Task: estimate the DFT-r2SCAN result for an In atom (bonded to 5 O and 1 H; to 6 O without the defect; 2.31 Å from the defect) at an O vacancy holding one H (charge -1; as H on metal; the missing O was bonded to 1 In, 2 Ga and 1 Zn; nearest metals Ga at 1.8 Å, Ga at 2.1 Å, In at 2.3 Å, Zn at 2.4 Å and In at 3.7 Å) in amorphous-phase InGaZnO$_{4}$ (remark: such values missed their lab check, which had only other elements; a learned potential made the glass; metals trap two of the electrons, and in HSE06 such forms are almost never as stable as charge +1).
Answer: quadrupole coupling C_Q of ¹¹⁵In 246 MHz and field-gradient asymmetry η 0.86